We ran PBE+D3(BJ) on Mg2Cl3Br in P3m1 and found that its atomic volume is 23.1 A^3/atom. We ran rigid-ion Morse (force field) on SrCu2O2 in I4_1/amd (biaxial ε∥ = +1%, (110) plane) (remark: doubtful: it relaxed to a cell whose proportions differ from the given one's by over 8%) and found that its atomic volume is 13.8 A^3/atom.